DFT results

S-for-anion substituted Pca21 HfO<sub>2</sub>, 6.25% of the anion sites, zero external stress, Hf<sub>32</sub>O<sub>60</sub>S<sub>4</sub> periodic cell, one domain, index 1 for the long axis and 3 for the polar axis, pointing along P relative to fluorite
functional: PBEsol
remark: not checked against measurements
elastic constant C11: 362 GPa
elastic constant C22: 337 GPa
elastic constant C33: 331 GPa
elastic constant C23: 126 GPa
elastic constant C13: 112 GPa
elastic constant C12: 170 GPa

polar orthorhombic (Pca21) ZrO2 with N on 3.12% of the anion sites and Cl on 3.12% of the anion sites, stress-free, Zr32O60N2Cl2 cell, single domain, axis 1 the long one and 3 along the polarization as counted from fluorite
functional: PBEsol
remark: not checked against measurements
elastic constant C11: 354 GPa
elastic constant C22: 352 GPa
elastic constant C33: 349 GPa
elastic constant C23: 121 GPa
elastic constant C13: 103 GPa
elastic constant C12: 140 GPa